First-principles data

Calculations on the reaction Zr(CO)* + 4 F* → Zr vacancy + ZrF4(CO)(g) at a top Zr atom (originally bonded to 6 F; already out on the surface, 6.4 Å from its lattice site) on fluorine-terminated m-ZrO<sub>2</sub>(-111) with a F surface density of 18.0 nm⁻² (in a rebuilt form of the surface, 1.33 nm² cell) with HSE06-D3(BJ)//r²SCAN+rVV10 (remark: not checked against measurements; a state may be metastable; the surface has many rebuilt forms, and lower ones may exist; the surface is metastable, as it has a lower form) yield a desorption energy of the volatile etch product of 2.67 eV.